Calculated properties

## BiFeO (No. 13)
r2SCAN+rVV10 results
net magnetization: 0.00 μB/atom